Simulation summary

Crystal  Space group  Theory  Remark  Result
Al7Au3Ca  R-3c  r2SCAN  without LO-TO splitting  highest zone-center phonon 351 cm⁻¹
NaCl-type BiTb  -  HSE06  -  undoped Seebeck coefficient with scattering by density of states (300 K) -1 μV/K; undoped Seebeck coefficient with scattering by density of states (600 K) -1 μV/K; undoped Seebeck coefficient with scattering by density of states (900 K) -1 μV/K